Computed values

Within binary-encounter-Bethe (BEB) theory on Hartree-Fock orbitals with an ωB97M-V threshold, gaseous ZnF2 (name: zinc difluoride) (remark: not checked against measurements) is found to have a peak total electron-impact ionisation cross-section of 4.78 Å² and an electron ionization (EI) cross-section peak energy of 128 eV. SiH3(NMe2) adsorbed on bare α-MoO3(010) (coverage 0.77 per nm², reacted: its Si on 2 O, rearranged, and in the adsorbate 1 Si-H bond opened and 1 N-H bond formed) was studied in r2SCAN+rVV10 (remark: not checked against measurements; electrons probably enter the slab's conduction band, so it's sensitive to the cell and method; other products may be lower), where its adsorption energy with surface reaction, referenced to the gas-phase molecule (exothermic negative) equals -2.81 eV. The reaction Ru(chd)(CO)3 → RuC9H8O3(NH2)* (in which the surface's Si-N bond parts, with what it took from the surface in brackets; Ru(chd)(CO)3 = tricarbonyl(1,3-cyclohexadiene)ruthenium) at a full inhibitor layer of acetylacetone (enol) (bound by Hacac + NH2* → C5H7O2* + NH3; 3.4 per nm²), less one molecule per cell, on amorphous Si3N4 with 4.3 NH2 and 4.3 NH per nm² (1.16 nm² cell, gas at 10 Pa) was studied in transition-state theory on rev-vdW-DF2//r2SCAN+rVV10 (remark: not checked against measurements; a lower path may exist; its edge-sharing tetrahedra may be unusually reactive; one patch of a glass that a learned potential made; the slab has a lower form; with estimated vibrations), where its log10 of the rate constant from the adsorbed state in s⁻¹ at 250 °C equals -5.7. the gas-phase reaction ZnCl(NCO) → ZnCl + NCO was studied in a collision-limit estimate on r2SCAN-D4//PBE0-D3(BJ) (remark: not checked against measurements), where its upper bound on log10(k∞/s⁻¹) at 200 °C equals -26.8, its upper bound on log10(k∞/s⁻¹) at 300 °C equals -19.0 and its upper bound on log10(k∞/s⁻¹) at 400 °C equals -13.6. fluorinated monoclinic HfO2(001) with 7.6 bridging F/nm², after adsorption of 7.6 HF/nm² (1.05 nm² surface cell) was studied in r2SCAN+rVV10 (remark: a rebuilt layer, which a real surface needn't reach; the starting surface has a lower form), where its mean net atomic charge (Bader) of added F with 1 Hf neighbours equals -0.75 e and its ⟨d(F–Hf)⟩ for added F bonded to 1 Hf equals 1.990 Å. An In atom (bonded to 5 O and 1 H; to 5 O without the defect; 2.44 Å from the defect) at an O vacancy holding one H (charge -1; as H on metal; the missing O was bonded to 1 In, 1 Ga and 2 Zn; nearest metals Ga at 1.7 Å, Zn at 1.9 Å, In at 2.4 Å, Zn at 2.5 Å and Ga at 3.5 Å) in amorphous InGaZnO4 (cooled at 3 K/ps) was studied in r2SCAN (remark: such values missed their lab check, which had only other elements; a learned potential made the glass; it may ionize in a larger cell; metals trap two of the electrons, and in HSE06 such forms are almost never as stable as charge +1), where its nuclear quadrupole interaction constant C_Q(¹¹⁵In) equals -212 MHz and its EFG asymmetry parameter η equals 0.30. a 6-atom Mn cluster on monolayer WS2 (lowest form found, unreacted with the surface) was studied in r2SCAN+rVV10 (remark: this method missed its lab check), where its cluster binding energy per atom vs. separated adatoms on the surface (positive = bound) equals 1.12 eV, its energy to remove one atom from the cluster as an isolated adatom equals 1.82 eV, its E_bind per atom, free-atom reference (positive = stable) equals 1.77 eV and its energy to split into supported clusters of 3 and 3 atoms equals 2.23 eV. Within HSE06 on r2SCAN geometries, a Ga atom (bonded to 4 O; 3.86 Å from the defect) at interstitial H (charge -1; as a hydroxyl; nearest metals Ga at 2.4 Å, In at 2.6 Å, In at 2.7 Å, In at 3.2 Å and In at 3.2 Å) in amorphous In-Ga-Zn-O (In:Ga:Zn = 2:2:1) (remark: such values missed their lab check; a learned potential made the glass; metals trap two of the electrons, and in HSE06 such forms are almost never as stable as charge +1; includes a lasting rearrangement of the glass) is found to have a ⁷¹Ga quadrupolar coupling constant C_Q of -16.2 MHz.